HfTa2C2 [R-3m] by DFT-PBEsol → ΔH_f -0.80 eV atom⁻¹